Task: estimate the r2SCAN+rVV10 result for the etch step (*O)2SiCl2 + HF(g) → (*O)SiCl2F + *OH (HF breaking the Si-O back bond; once the site has reacted with 1 HCl) on (101) surface of α-cristobalite SiO2 with 4.9 chlorine atoms per square nanometer (supercell cross-section 1.63 nm²) (remark: charges from the smooth valence density).
Answer: total Bader charge of the gas-derived atoms at the transition state -0.10 e and Bader charge summed over all atoms from the incoming gas in the adsorbed-product configuration -0.16 e